{"formula": "F6SrV", "sg": "R-3m", "case": "+2% (11-20) biaxial strain", "xc": "r2SCANh", "theoretical bandgap energy [eV]": 2.29}
{"formula": "B2Ga5InP8", "sg": "R3m", "xc": "MS-PBEl", "theoretical bandgap energy [eV]": 0.43}
{"formula": "Mg4S3Se2Zn", "sg": "R3m", "case": "-1% (0001) biaxial strain", "xc": "SCAN0", "theoretical bandgap energy [eV]": 4.29}
{"formula": "Hf3NV", "sg": "Pm-3m", "case": "lattice parameters set to Hf3TiN values", "xc": "MVS", "theoretical bandgap energy [eV]": 0.00}
{"formula": "CrRu3", "sg": "Pm-3m", "xc": "TASK", "theoretical bandgap energy [eV]": 0.00}
{"formula": "Al3As5In2", "sg": "Imm2", "xc": "HSE06 hybrid DFT", "theoretical bandgap energy [eV]": 1.71}
{"formula": "AgCaP", "sg": "F-43m", "xc": "M05-2X", "theoretical bandgap energy [eV]": 2.96}
{"formula": "Na3MoO3F3", "sg": "R3", "case": "-1.5% biaxial strain in the (0001) plane", "xc": "r2SCAN+D3(BJ)-ATM", "theoretical bandgap energy [eV]": 4.45}
{"formula": "Li2HfCl6", "sg": "R-3", "case": "-2% uniaxial strain along [11-20]", "xc": "DD-r2SCANH", "theoretical bandgap energy [eV]": 7.31}
{"formula": "YNi", "sg": "Pm-3m", "case": "on the lattice of YPt", "xc": "PBEsol+DMFT", "theoretical bandgap energy [eV]": 0.00}
{"formula": "Br5Fr2MoO", "sg": "I4mm", "case": "lattice parameters set to Fr2MoOCl5 values", "xc": "HISS", "theoretical bandgap energy [eV]": 3.07}
{"formula": "AlInN3Sc", "sg": "P3m1", "case": "under biaxial strain of +2% in the (0001) plane, other dimensions fixed", "xc": "QSGW", "theoretical bandgap energy [eV]": 3.42}
{"formula": "Al3AsInSb3", "sg": "R3m", "xc": "MS0", "theoretical bandgap energy [eV]": 0.74}
{"formula": "Ge4HfTa2V4Zr", "sg": "I4mm", "xc": "HISS", "theoretical bandgap energy [eV]": 0.00}
{"formula": "AlGaS3", "sg": "Cc", "case": "uniaxial strain ∥ [001]: +1.5%, transverse dimensions constant", "xc": "DFT (PBEsol)", "theoretical bandgap energy [eV]": 2.11}
{"formula": "Cd3Hg2Se3Te2", "sg": "Cm", "xc": "HSE06 hybrid DFT", "theoretical bandgap energy [eV]": 0.50}